Computed values

F atom adsorbed on Mo(110) at an O precoverage of 10.7 nm⁻², lateral cell area: 1.12 nm² / rev-vdW-DF2 (remark: the layer has a lower arrangement that the search missed) / shortest bond from adsorbate F to surface Mo: 2.12 Å